ordered PbTe0.125S0.125Se0.75 (P2/m); DFT (PBE) (remark: doubtful); effective mass of electrons 0.13 m0